the study of adsorption in HSE06+D4 (starting from r2SCAN's structures) predicts that a (100)-oriented surface of Mg₂MnNb₂O₈ (magnesium manganese niobium oxide) [C2/c] has an energy of adsorption of carbon from D4-corrected HSE06 of 7.00 eV.

the study of adsorption in HSE06+D4 (starting from r2SCAN's structures) gives a (100)-oriented surface of MgPd₂In₃ intermetallic [Fd3̄m] an energy of adsorption of carbon from D4-corrected HSE06 of 4.033 eV, a CH₃ adsorption energy (HSE06+D4) of 0.61 eV and a HSE06-D4 adsorption energy of C relative to that of CH₃ of 3.42 eV.

the study of adsorption in HSE06+D4 (starting from r2SCAN's structures) gives a (0001)-oriented surface of Ni₂Cu intermetallic [P3̄m1] an energy of adsorption of carbon from D4-corrected HSE06 of 3.30 eV, a CH₃ adsorption energy (HSE06+D4) of 0.45 eV and a HSE06-D4 adsorption energy of C relative to that of CH₃ of 2.84 eV.